[HISS] a Ga vacancy near the interface of Al2O3 on In0.5Ga0.5As(110), 1.0 Å into the In0.5Ga0.5As from interface 1, the upper (110) face of In0.5Ga0.5As against Al2O3, at a site bonded to 3 As + 1 O (remark: one site in one model; one charge is only metastable; includes a wider rearrangement of the stack; not converged with the cell's size; the same calculation in HSE06 missed its lab check): -1/-3 CTL relative to the In0.5Ga0.5As VBM = 1.14 eV